| Formula | Space group | System | Theory | Remark | Result |
|---|---|---|---|---|---|
| the gas-phase abstraction Ir(MeCp)(chd) + Cl → Ir(cyclo[CH2CHCHCHCHCH])(MeCp) + HCl | - | chd: 1,3-cyclohexadiene | ωB97M-V//ωB97X-D3(BJ) | this method missed its lab check on transition metals' reaction enthalpies | reaction enthalpy at 298 K -55.0 kJ/mol; Gibbs energy of reaction at 100 °C and 1 bar -66.7 kJ/mol; Gibbs energy of reaction at 200 °C and 1 bar -70.2 kJ/mol; Gibbs energy of reaction at 300 °C and 1 bar -73.9 kJ/mol; Gibbs energy of reaction at 400 °C and 1 bar -77.6 kJ/mol |
| titanium monosilicide (TiSi) | Pnma | neutral Si-site vacancy (V_Si) | r2SCAN | not checked against measurements | formation energy (against bulk Si) 2.82 eV |
| an extra Ir atom in amorphous SiOₓ with x = 1.75 | - | charge -1, mean over cells' lowest sites | r2SCAN | the glass is a bond-switching model | net spin moment 0.0 μB |
| B-doped diamond (Fd-3m) with [B] = 1.4×10²¹ cm⁻³ (0.781 at.% on C sites) | - | periodically repeated neutral dopants, lattice constants fixed at the undoped r2SCAN values, no SOC | TASK on r2SCAN geometries | the same calculation in HSE06 missed its lab check | calculated change in the band gap on doping (between the host-like band edges) -0.099 eV |